Simulation summary

When InP (F-43m) is measured, the electron affinity is 4.4 eV (approximate value). When WZ InP (10-10) (14.6 Å film) is calculated with HSE06@PBE, the EA is 4.1 eV. When Si-XII (10-10) (3.4 Å film, hydrogen-capped) is calculated with r²SCAN, the EA is 2.6 eV. When a sheet of MoWS4 is calculated with optB86b-vdW, the EA is 4.3 eV. In the lab, HgTe (F-43m) shows an electron affinity of 5.5 eV. We ran PW91 on cubic HgTe (110) in F-43m, #216 (6.9 Å film) and found that its EA is 4.0 eV. We ran PBEsol on the (11-20) surface of CdHgSTe in R3m (4.4 Å film) and found that its EA is 3.9 eV. We ran HSE06@PBE on ZnSnO3 (100) in C2/m, #12 (19.0 Å film) and found that its EA is 5.4 eV. When ordered PbS0.5Se0.5 (110) in P4/mmm, #123 (6.0 Å film) is calculated with r²SCAN, the EA is 2.7 eV. When an ultrathin sheet of HfZrSeSO4 is calculated with LDA (remark: doubtful), the EA is 4.4 eV. When an ultrathin sheet of ordered WS0.5Se1.5 in C2/m, #12 (1 layer) is calculated with r2SCAN+D3(BJ) (remark: doubtful), the EA is 3.5 eV. When a neutral hafnium monovacancy (VHf) in a sheet of Hf2ZrS4Te2 (36-atom cell) is calculated with PBEsol, the EA is 5.6 eV. When a sheet of PbO in Pmn21 (2 layers) is calculated with HSE06@PBE, the EA is 2.5 eV. When an ultrathin sheet of Ta2Se5 in Pmmn, #59 (1 layer) is calculated with HSE06@PBE, the EA is 5.0 eV. When the (100) surface of SiGeC2 in P-4m2 (7.9 Å film, hydrogen-capped) is calculated with SCAN, the EA is 2.5 eV. When PbCdTe2 (11-20) in R-3m, #166 (6.7 Å film) is calculated with PBE, the EA is 4.5 eV. When InGaAlSb3 (11-20) in P3m1, #156 (8.9 Å film) is calculated with HSE06, the EA is 3.8 eV. We ran PBEsol on an ultrathin sheet of Pd2PtSeS5 (remark: doubtful) and found that its EA is 5.0 eV. When ordered ScTa0.5Nb0.5O4 (001) in Immm, #71 (3.4 Å film) is calculated with PBEsol, the EA is 4.2 eV. When an ultrathin sheet of Si4H is calculated with r²SCAN, the EA is 3.7 eV. When an ultrathin sheet of MoSSe in Cm, #8 (2 layers) is calculated with PBE+D3(BJ) (remark: doubtful), the EA is 4.0 eV. When a (010) film of Ga2AlAsSb2 (about 9 Å thick ({100} on the underlying tetragonal axes)) is calculated with HSE06@PBE, the EA is 3.7 eV. When ordered Zr0.5Ti0.5O2 (100) in I-4m2, #119 (5.8 Å film) is calculated with PBEsol, the EA is 4.1 eV. We ran PBEsol on a sheet of MoSeTe in P-3m1 (4 layers) and found that its EA is 4.5 eV. We ran LDA on an ultrathin sheet of InS in R3m, #160 (2 layers) and found that its EA is 5.1 eV. We ran HSEsol on a sheet of WS2 and found that its EA is 3.9 eV. When the (0001) surface of β-Ge3N4 in P63/m (7.7 Å film) is calculated with PBEsol+D3, the EA is 5.1 eV. Experiment gives the (110) surface of GaSb (F-43m) an electron affinity of 4.06 eV (single crystal, (110) face, photoelectric threshold minus gap). When zinc blende GaSb (110) in F-43m, #216 (4.3 Å film) is calculated with SCAN, the EA is 3.9 eV. When ordered Cd0.5Hg0.5Se0.25Te0.75 (11-20) in P3m1, #156 (6.8 Å film) is calculated with PBEsol, the EA is 4.1 eV. When an ultrathin sheet of ordered SnSe0.5S1.5 in P-3m1, #164 (3 layers) is calculated with vdW-DF-cx, the EA is 5.3 eV. When GaAl2P3 (11-20) in P3m1, #156 (7.7 Å film) is calculated with PBEsol, the EA is 4.4 eV. When ordered SnSe0.5Te0.5 (11-20) in R-3m, #166 (8.6 Å film) is calculated with HSE06, the EA is 3.8 eV. We ran PBEsol on an ultrathin sheet of ThTe2I2 in C2/m, #12 (1 layer) and found that its EA is 4.1 eV. We ran AM05 on SnSi2Ge3 (010) in Imm2, #44 (18.2 Å film, hydrogen-capped) and found that its EA is 3.4 eV.